Computed values

O at a vacancy of Ni near Ni on Al's site in Al3Ni5 (space group Cmmm, #65) (replacing one 4j Al atom, with the a axis shorter than b) was studied in r2SCAN (remark: probably only metastable against splitting into two defects), where its distance from the O defect atom to the nearest Ni site of the perfect lattice equals 1.18 Å.